Relaxed structures from a DFT study of interstitial Be at the P core of the 90° Shockley partial in InP (F-43m)

They can include metastable forms and reference structures, such as a clean host or a free molecule. Learned potentials proposed many of the starting structures, and made any amorphous part.

The defect in the dipole's cell (BeIn288P288, charge -2), relaxed in r2SCAN:
577
Lattice="20.4103 -20.5032 0.021 22.9027 20.5032 -0.0398 0 0 16.707" pbc="T T T"
P 11.397 -10.677 0.014
In 8.959 -6.368 0.008
In 30.701 -6.428 0.005
P 37.838 -4.037 0.021
P 30.777 -3.881 0.006
P 8.87 -3.814 0.009
In 8.2 0.409 0.025
In 35.48 0.452 0.016
P 22.045 2.965 -0.015
P 29.249 2.992 0
In 24.459 3.845 -0.012
In 17.364 3.889 -0.012
P 17.432 6.431 -0.008
P 24.585 6.4 -0.015
P 31.82 6.383 0.024
In 34.254 7.239 -0.013
In 19.828 7.26 -0.018
In 27 7.265 -0.007
P 19.849 9.805 -0.018
P 27.048 9.824 -0.017
In 15.039 10.647 0.012
In 22.245 10.667 -0.025
In 29.466 10.687 -0.007
P 29.449 13.248 -0.026
In 17.447 13.953 -0.013
In 33.162 -3.008 0.101
P 3.574 -0.447 0.058
In 31.719 3.808 0.073
P 15.028 13.193 0.053
In 14.536 0.588 0.194
P 33.169 -0.456 0.272
In 12.049 0.599 1.462
P 36.965 -0.597 1.755
P 12.763 -3.735 1.924
In 12.681 -6.316 2.022
P 11.408 3.041 2.009
In 6.743 3.902 2.025
In 13.77 3.943 2.039
In 9.06 7.304 2.021
P 17.569 -17.598 2.078
In 19.978 -16.7 2.076
P 19.876 -14.14 2.083
P 27.078 -14.052 2.059
In 15.002 -13.322 2.086
In 22.283 -13.273 2.081
P 15.026 -10.732 2.083
P 22.269 -10.713 2.082
P 29.462 -10.655 2.066
In 17.451 -9.865 2.085
In 31.876 -9.854 2.072
In 10.206 -9.765 2.108
In 24.669 -9.838 2.081
P 17.514 -7.294 2.093
P 24.715 -7.284 2.081
P 31.89 -7.312 2.071
P 10.236 -7.179 2.095
In 19.94 -6.436 2.087
In 27.116 -6.428 2.076
P 20.089 -3.875 2.096
P 27.21 -3.875 2.071
P 5.251 -3.816 2.097
In 36.661 -3.079 2.063
In 22.513 -2.996 2.083
In 29.604 -3.027 2.073
In 7.668 -2.912 2.134
In 15.287 -2.948 2.055
P 15.895 -0.458 2.112
P 29.822 -0.474 2.053
P 22.851 -0.449 2.091
In 4.812 0.431 2.122
In 18.267 0.403 2.104
In 25.261 0.447 2.07
In 40.985 0.37 2.091
P 4.382 2.975 2.064
P 18.487 2.961 2.076
P 25.644 2.987 2.087
In 20.879 3.829 2.08
In 28.088 3.849 2.109
In 35.453 3.765 2.106
P 35.453 6.35 2.086
P 20.995 6.385 2.074
P 28.204 6.412 2.09
P 13.826 6.478 2.069
In 16.233 7.26 2.077
In 23.394 7.26 2.075
In 30.64 7.254 2.125
P 16.246 9.802 2.087
P 23.442 9.816 2.069
P 30.692 9.833 2.086
In 18.652 10.62 2.083
In 25.846 10.694 2.07
P 18.633 13.157 2.091
P 25.829 13.252 2.059
In 21.017 14.03 2.078
In 28.24 14.129 2.065
P 20.933 16.569 2.094
In 23.293 17.488 2.056
P 22.985 20.034 2.076
In 34.259 -6.395 2.153
P 34.237 -3.823 2.248
P 7.266 -0.373 2.245
P 32.938 2.902 2.188
In 32.163 0.441 2.451
P 12.315 -0.426 3.846
In 37.46 0.458 3.98
P 13.867 -7.207 4.144
P 30.671 -4.05 4.13
In 11.655 -2.894 4.082
In 28.752 0.43 4.133
P 14.901 2.966 4.114
P 36.856 2.967 4.122
P 7.862 3.112 4.139
In 39.291 3.822 4.131
In 10.251 3.952 4.107
P 10.247 6.495 4.112
P 29.518 13.323 4.148
P 24.498 16.63 4.15
In 19.716 17.489 4.149
P 21.207 -17.533 4.174
In 23.606 -16.668 4.176
P 16.273 -14.119 4.175
P 23.493 -14.112 4.171
In 18.689 -13.268 4.176
In 25.888 -13.251 4.164
P 11.407 -10.669 4.194
P 18.674 -10.706 4.173
P 25.854 -10.699 4.166
In 28.253 -9.862 4.159
In 13.834 -9.795 4.164
In 21.086 -9.849 4.172
P 21.142 -7.291 4.172
P 28.263 -7.321 4.163
In 30.678 -6.571 4.161
In 16.317 -6.391 4.178
In 23.547 -6.418 4.169
In 9.04 -6.236 4.186
P 23.683 -3.863 4.171
P 37.777 -3.934 4.179
P 16.434 -3.825 4.189
P 9.083 -3.631 4.193
In 3.984 -2.991 4.184
In 18.9 -2.991 4.183
In 26.088 -2.995 4.165
P 19.319 -0.455 4.248
P 39.857 -0.463 4.191
P 3.614 -0.448 4.184
P 26.373 -0.445 4.178
In 1.219 0.43 4.178
In 14.708 0.391 4.188
In 21.737 0.419 4.212
P 22.049 2.968 4.173
P 29.303 2.952 4.195
In 17.291 3.816 4.153
In 24.459 3.853 4.173
P 17.395 6.373 4.161
P 24.592 6.412 4.165
P 31.848 6.352 4.221
In 19.795 7.22 4.163
In 12.646 7.305 4.157
In 27.005 7.294 4.168
In 34.275 7.252 4.178
P 12.643 9.845 4.159
P 19.84 9.768 4.167
P 27.073 9.858 4.158
In 22.234 10.645 4.163
In 15.05 10.65 4.166
In 29.494 10.745 4.161
P 15.04 13.193 4.184
P 22.216 13.193 4.166
In 17.435 14.029 4.164
In 24.605 14.08 4.152
In 31.809 3.763 4.3
In 32.967 -3.081 4.357
In 8.375 0.599 4.374
P 32.256 -0.603 4.973
In 10.854 0.597 5.645
P 30.23 -0.612 5.954
P 36.264 -0.473 6.009
In 29.631 -3.109 6.214
In 36.568 -3.027 6.216
P 11.418 3.051 6.171
In 13.807 3.868 6.217
In 28.09 3.862 6.248
P 13.821 6.425 6.231
P 35.547 6.4 6.243
In 16.22 7.248 6.245
In 9.056 7.29 6.215
In 23.382 7.254 6.248
P 16.242 9.796 6.248
In 18.644 10.63 6.246
In 25.841 10.684 6.244
P 18.629 13.173 6.241
P 25.825 13.238 6.24
In 21.01 14.066 6.241
In 28.232 14.112 6.231
P 20.911 16.617 6.232
In 23.286 17.505 6.235
P 22.997 20.059 6.242
P 17.609 -17.53 6.277
In 20.02 -16.669 6.276
P 19.901 -14.109 6.271
P 27.072 -14.058 6.27
In 22.306 -13.257 6.267
In 15.066 -13.244 6.267
P 15.053 -10.673 6.253
P 22.282 -10.697 6.264
P 29.452 -10.667 6.253
In 31.858 -9.854 6.276
In 10.21 -9.76 6.278
In 17.48 -9.835 6.262
In 24.68 -9.828 6.254
P 17.537 -7.274 6.255
P 24.725 -7.275 6.258
P 31.863 -7.315 6.277
P 10.238 -7.176 6.273
In 34.265 -6.508 6.301
In 19.962 -6.423 6.263
In 27.13 -6.438 6.257
In 12.682 -6.316 6.258
P 34.236 -3.967 6.349
P 20.114 -3.867 6.26
P 27.227 -3.885 6.254
P 5.238 -3.842 6.264
P 12.752 -3.731 6.263
In 22.54 -2.994 6.27
In 7.642 -2.917 6.263
In 15.253 -2.93 6.3
P 22.925 -0.453 6.284
P 7.027 -0.429 6.315
In 4.663 0.431 6.31
In 18.088 0.417 6.319
In 40.999 0.435 6.252
In 25.328 0.45 6.297
P 4.366 2.986 6.259
P 18.452 2.962 6.252
P 25.654 2.996 6.26
In 20.856 3.822 6.252
In 35.659 3.833 6.254
In 6.739 3.894 6.255
P 20.983 6.379 6.254
P 28.206 6.422 6.254
In 30.637 7.28 6.275
P 23.438 9.807 6.251
P 30.692 9.852 6.25
P 15.633 -0.389 6.419
P 33.224 2.939 6.355
In 33.942 0.455 6.597
P 10.596 -0.438 8.016
In 37.418 0.393 8.12
In 29.175 0.439 8.239
In 25.883 -13.197 8.346
P 25.874 -10.647 8.347
In 28.278 -9.805 8.339
P 28.321 -7.252 8.348
P 13.902 -7.248 8.325
In 16.343 -6.416 8.35
P 16.491 -3.861 8.345
P 37.754 -3.941 8.288
P 30.808 -3.849 8.348
In 11.291 -2.908 8.255
P 19.342 -0.469 8.348
P 39.809 -0.467 8.297
P 26.669 -0.43 8.281
In 21.743 0.422 8.346
P 36.868 2.924 8.339
P 7.921 2.989 8.321
P 22.038 2.97 8.34
P 29.371 2.989 8.292
P 14.982 3.106 8.329
In 39.289 3.823 8.342
In 10.278 3.907 8.273
In 17.355 3.9 8.342
In 24.448 3.855 8.336
P 17.424 6.443 8.34
P 24.579 6.407 8.337
P 31.863 6.379 8.343
P 10.242 6.455 8.299
In 34.296 7.246 8.331
In 12.643 7.269 8.32
In 19.819 7.269 8.34
In 26.992 7.274 8.335
P 12.642 9.812 8.335
P 19.845 9.814 8.341
P 27.05 9.83 8.333
In 15.052 10.615 8.343
In 22.241 10.676 8.334
In 29.464 10.7 8.335
P 22.213 13.225 8.332
P 29.454 13.258 8.325
In 17.424 14.019 8.314
In 24.61 14.095 8.328
P 24.506 16.646 8.323
In 19.696 17.482 8.305
P 21.208 -17.53 8.377
In 23.601 -16.66 8.371
P 16.27 -14.113 8.364
P 23.501 -14.099 8.361
In 18.688 -13.259 8.363
P 11.413 -10.67 8.365
P 18.677 -10.693 8.357
In 13.844 -9.821 8.351
In 21.093 -9.836 8.355
P 21.155 -7.274 8.356
In 8.964 -6.361 8.364
In 23.568 -6.404 8.354
In 30.725 -6.412 8.362
P 8.876 -3.808 8.366
P 23.733 -3.843 8.354
In 4.003 -2.98 8.363
In 18.935 -3.006 8.354
In 26.152 -2.962 8.352
P 3.603 -0.44 8.44
In 1.185 0.425 8.405
In 8.213 0.414 8.383
In 31.854 3.799 8.373
P 15.038 13.154 8.362
In 33.234 -3.106 8.512
In 14.531 0.592 8.552
P 34.012 -0.649 8.977
In 12.049 0.601 9.82
P 36.014 -0.659 9.98
P 12.765 -3.732 10.281
P 27.074 -14.048 10.421
In 22.294 -13.257 10.449
P 15.033 -10.718 10.446
P 22.286 -10.696 10.442
P 29.446 -10.659 10.428
In 17.459 -9.853 10.449
In 31.852 -9.861 10.441
In 24.687 -9.818 10.442
P 24.75 -7.261 10.441
P 31.852 -7.321 10.45
P 10.24 -7.175 10.448
In 19.953 -6.425 10.445
In 27.154 -6.395 10.44
In 12.684 -6.313 10.382
P 20.114 -3.863 10.449
P 27.3 -3.838 10.441
In 36.589 -3.157 10.395
In 22.544 -2.984 10.434
In 15.286 -2.946 10.412
P 22.943 -0.442 10.414
P 30.142 -0.444 10.419
In 25.392 0.433 10.358
P 4.386 2.978 10.432
P 11.406 3.043 10.364
P 18.481 2.971 10.429
P 25.668 2.985 10.4
In 35.491 3.703 10.415
In 20.874 3.838 10.433
In 28.11 3.837 10.387
In 6.744 3.908 10.386
In 13.768 3.944 10.395
P 35.486 6.309 10.407
P 20.991 6.391 10.427
P 28.215 6.404 10.406
P 13.827 6.479 10.426
In 9.055 7.302 10.382
In 16.235 7.262 10.433
In 23.392 7.262 10.427
In 30.641 7.273 10.421
P 16.243 9.804 10.442
P 23.444 9.815 10.419
P 30.695 9.847 10.417
In 18.638 10.651 10.426
In 25.848 10.691 10.422
P 18.604 13.197 10.419
P 25.836 13.247 10.415
In 20.99 14.071 10.412
In 28.245 14.126 10.42
P 20.877 16.616 10.399
In 23.255 17.499 10.398
P 22.872 20.039 10.4
P 17.585 -17.572 10.466
In 19.988 -16.686 10.467
P 19.888 -14.124 10.452
In 15.013 -13.305 10.457
In 10.211 -9.759 10.453
P 17.526 -7.282 10.452
In 34.269 -6.588 10.503
P 5.262 -3.82 10.456
In 29.711 -2.987 10.462
In 7.676 -2.912 10.492
P 15.891 -0.455 10.467
In 4.842 0.438 10.492
In 18.258 0.413 10.459
In 40.834 0.36 10.481
P 32.976 2.943 10.505
P 34.259 -4.075 10.584
P 7.289 -0.372 10.605
In 32.545 0.416 10.762
P 12.313 -0.425 12.204
In 11.654 -2.893 12.439
P 39.451 -0.489 12.403
P 21.208 -17.542 12.544
In 23.603 -16.664 12.541
P 16.207 -14.226 12.538
P 23.497 -14.105 12.535
In 18.626 -13.325 12.535
In 25.892 -13.23 12.526
P 11.407 -10.676 12.533
P 18.653 -10.749 12.53
P 25.876 -10.672 12.527
In 21.067 -9.869 12.528
In 13.832 -9.802 12.527
In 28.274 -9.806 12.521
P 21.145 -7.304 12.526
P 28.321 -7.253 12.529
P 13.867 -7.212 12.503
In 16.316 -6.394 12.536
In 23.552 -6.417 12.523
In 30.729 -6.414 12.543
In 9.04 -6.241 12.541
P 23.713 -3.86 12.519
P 37.745 -3.924 12.527
P 16.436 -3.827 12.541
In 3.971 -2.995 12.527
In 18.902 -2.99 12.527
In 26.125 -2.979 12.519
P 3.591 -0.453 12.513
P 26.469 -0.432 12.485
In 36.315 0.295 12.539
In 1.184 0.41 12.487
In 14.706 0.392 12.543
In 21.763 0.416 12.519
In 28.875 0.462 12.453
P 36.662 2.86 12.53
P 14.903 2.967 12.468
P 22.062 2.967 12.51
P 29.267 2.999 12.503
P 7.866 3.11 12.495
In 39.165 3.675 12.502
In 17.292 3.823 12.51
In 24.477 3.844 12.499
In 10.253 3.949 12.464
P 17.394 6.38 12.522
P 24.602 6.404 12.505
P 31.824 6.419 12.527
P 10.247 6.491 12.468
In 19.793 7.229 12.514
In 34.27 7.243 12.485
In 12.644 7.301 12.514
In 27.018 7.277 12.501
P 12.641 9.839 12.514
P 19.832 9.779 12.506
P 27.078 9.844 12.503
In 15.056 10.616 12.545
In 22.23 10.647 12.504
In 29.497 10.735 12.509
P 22.205 13.195 12.485
P 29.521 13.313 12.502
In 17.413 14.042 12.511
In 24.595 14.079 12.496
P 24.483 16.628 12.479
In 19.679 17.552 12.465
P 30.836 -3.86 12.554
P 9.085 -3.636 12.551
In 33.236 -2.995 12.648
P 19.337 -0.454 12.582
In 31.724 3.858 12.555
P 15.043 13.146 12.579
In 8.381 0.599 12.738
P 33.714 -0.483 12.809
In 10.856 0.596 14.007
In 40.834 0.303 14.389
P 11.423 3.049 14.527
P 20.902 16.578 14.517
P 22.921 20.047 14.511
In 19.94 -16.727 14.624
P 19.857 -14.16 14.622
P 27.074 -14.057 14.623
In 14.993 -13.339 14.623
In 22.267 -13.282 14.62
P 15.024 -10.746 14.608
P 22.267 -10.718 14.618
P 29.455 -10.658 14.606
In 17.447 -9.88 14.616
In 10.209 -9.771 14.624
In 24.668 -9.83 14.608
In 31.858 -9.834 14.62
P 17.522 -7.31 14.607
P 24.728 -7.273 14.613
P 31.872 -7.294 14.632
P 10.236 -7.185 14.625
In 19.945 -6.444 14.61
In 27.132 -6.405 14.612
In 12.679 -6.319 14.612
P 5.229 -3.851 14.608
P 20.101 -3.885 14.602
P 27.26 -3.851 14.614
P 12.752 -3.733 14.617
In 22.525 -3.006 14.601
In 29.663 -2.986 14.62
In 7.633 -2.923 14.613
P 22.909 -0.463 14.601
P 29.946 -0.437 14.566
In 4.646 0.421 14.644
In 25.307 0.445 14.576
P 40.432 2.863 14.578
P 4.372 2.979 14.609
P 18.464 2.96 14.601
P 25.645 2.99 14.601
In 20.871 3.818 14.595
In 35.372 3.775 14.59
In 6.742 3.895 14.608
In 13.811 3.864 14.572
In 28.076 3.866 14.601
P 13.824 6.42 14.584
P 20.991 6.377 14.598
P 28.203 6.424 14.603
P 35.441 6.354 14.586
In 16.221 7.245 14.614
In 23.395 7.246 14.595
In 9.057 7.297 14.566
In 30.633 7.277 14.628
P 16.24 9.79 14.635
P 23.438 9.803 14.593
P 30.689 9.849 14.606
In 18.642 10.622 14.594
In 25.844 10.673 14.591
P 18.619 13.161 14.581
P 25.819 13.229 14.583
In 21.003 14.042 14.569
In 28.228 14.101 14.582
In 23.263 17.504 14.559
In 34.274 -6.484 14.68
P 34.286 -3.95 14.743
In 36.656 -3.092 14.69
In 15.254 -2.93 14.65
P 7.015 -0.436 14.661
In 18.102 0.414 14.658
In 32.348 0.429 14.732
P 32.879 2.958 14.662
P 15.643 -0.39 14.768
P 36.885 -0.588 14.893
P 10.588 -0.441 16.374
In 11.286 -2.911 16.608
P 40.153 -0.603 16.638
In 28.809 0.463 16.642
In 10.28 3.907 16.625
P 10.244 6.455 16.647
P 21.192 -17.556 16.702
In 23.584 -16.678 16.709
P 16.178 -14.281 16.71
P 23.489 -14.117 16.704
In 18.601 -13.353 16.708
In 25.872 -13.209 16.694
P 18.634 -10.768 16.706
P 25.864 -10.66 16.697
In 21.05 -9.882 16.703
In 13.832 -9.84 16.696
In 28.268 -9.815 16.691
P 13.895 -7.263 16.674
P 21.122 -7.314 16.704
P 28.301 -7.267 16.699
In 16.335 -6.428 16.696
In 23.532 -6.431 16.7
P 16.485 -3.871 16.694
P 23.675 -3.872 16.699
In 3.99 -2.984 16.703
In 18.929 -3.015 16.698
In 26.08 -2.983 16.688
P 19.341 -0.478 16.692
Be 38.131 -0.516 16.663
P 26.405 -0.435 16.686
In 1.137 0.393 16.686
In 21.742 0.417 16.679
P 36.525 2.86 16.683
P 7.924 2.985 16.671
P 14.987 3.102 16.683
In 39.105 3.592 16.665
In 12.645 7.268 16.668
P 12.644 9.811 16.673
P 22.209 13.217 16.673
In 24.604 14.092 16.671
P 24.492 16.643 16.655
In 19.806 17.37 16.669
